First-principles data

Cs2CuP (Cmcm, orthorhombic) by DFT-PBE → density 4.39 g/cm³, cohesive energy 2.39 eV/atom
Pr2Fe2O3S2 (I4/mmm) by DFT-r2SCAN → density 5.83 g/cm³
Na3Li2Mn6P6 (Cmm2, orthorhombic) by DFT-PBE → density 3.31 g/cm³, energy above competing phases 59 meV/atom, cohesive energy 3.48 eV/atom, states at Fermi level 0.26 per eV per atom
Ni3GeAs5 (Pmn2_1, orthorhombic) by DFT-r2SCAN → density 7.12 g/cm³, energy above competing phases 13 meV/atom, cohesive energy 3.83 eV/atom, states at Fermi level 0.26 per eV per atom
KLi2AlH6 (I4/mmm, tetragonal) by DFT-r2SCAN → density 1.12 g/cm³, cohesive energy 2.41 eV/atom
LaIr2PtIn4 (P4/mmm, tetragonal) by DFT-r2SCAN → density 11.07 g/cm³, cohesive energy 4.75 eV/atom, states at Fermi level 0.53 per eV per atom
La5Ir2Sn (I4/mcm, tetragonal) by DFT-PBE → density 8.45 g/cm³, energy above competing phases -20 meV/atom, cohesive energy 5.57 eV/atom, states at Fermi level 0.98 per eV per atom
AsTeBr (P3m1, trigonal) by r2SCAN+rVV10 → density 5.45 g/cm³, energy above competing phases -34 meV/atom, cohesive energy 2.60 eV/atom